DFT results

Formula; Symmetry; Functional; Result
cubic SnNF; F4̄3m; vdW-DF-C09; energy of formation -1.0 eV per atom
tetragonal FeCoB₂; I4̄m2; DFT-PBEsol; net moment 0.4 μB per atom
Ga5InP6; P3m1; PET-MAD-S 1.6 (machine-learned potential); energy of formation -0.5 eV per atom
hexagonal GaTe; -; DFT (LDA); density of states within about 0.2 eV of the Fermi level 0.018 states/eV per atom